Calculated properties

Randomly distributed Ru_Rh substitutional defects in rhodium metal (Fm-3m) (5.8 defects per 100 lattice sites) was studied in DFT-PBEsol, where its typical distance from Ru to the nearest Ru equals 3.40 Å, its typical distance from Ru to the nearest Rh equals 2.64 Å and its typical distance from Rh to the nearest Rh equals 2.66 Å.

Within DD-r2SCAN, Fe replacing Zr in m-zirconium dioxide (μ<sub>tot</sub>(q = -1) = 5 μB, μ<sub>tot</sub>(q = -2) = 4 μB) (remark: such values missed their lab check) is found to have an emission width at 0 K (electron capture at charge -1) of 0.57 eV.

Within RPBE + defect scattering theory, the vacancy–N complex (V<sub>Si</sub>–N<sub>i</sub>) in zirconium disilicide (Cmcm) (vacancy on the 4c Si site whose nearest neighbor is Si at 2.39 Å, in a hole beside the vacant site) (remark: not checked against measurements) is found to have a residual resistivity in the dilute limit (averaged over directions) of 58.3 μΩ cm per at.%.

An In atom (neighbours O at 2.08, 2.11, 2.14, 2.29, 2.38 and 2.53 Å; nearest metal In at 3.15 Å; 2.24 Å from the defect) at an O vacancy (charge +2; the missing O was bonded to 3 In; nearest metals In at 2.0 Å, In at 2.0 Å, In at 2.2 Å, In at 3.4 Å and In at 3.4 Å) in a-InZnO (In:Zn = 2:1) was studied in HSE06 ΔSCF on r2SCAN geometries (remark: not checked against measurements; a learned potential made the glass; without the cell's charged background, about 0.2 eV higher per unit of positive charge), where its core-level In 3d binding-energy shift (relative to its element's mean in the defect-free film) equals -0.11 eV.